Computed values

DFT-PBE run on HfZrNbGeO₈ (space group P222, no. 16) finished: alloy formation enthalpy from the P422 parent compounds HfZrNb₂O₈ and HfZrGe₂O₈ = -37.96 meV per atom